Formula, System, Theory, Mean length of the stretching bonds [Å], Cartesian force constant between the bond's two atoms (along the bond) [eV/Å²], Hydrogen-bond length from H to O [Å]
α-cristobalite SiO2(101) with 4.9 single silanols per nm², "band of the O-H stretch of hydrogen-bonded OH bonded to Ge (mixed with the O-H stretch of hydrogen-bonded OH bonded to Si; the lower in wavenumber of 2 such; one mode per cell) at the reacting site before the step Ge-O-H* + Hf(NMe2)4 → Ge-O-Hf(NMe2)3* + HNMe2 (earlier: GeCl4 binds at O-H and loses Cl as HCl, then H2O replaces the grafted group's Cl with OH, releasing HCl (three times)), 1.6 nm² cell", r2SCAN+rVV10, 0.984, 39.5, 1.74